{"compound": "CuAu (001)", "space_group": "#74", "method": "r²SCAN", "electron work function [eV]": 4.9}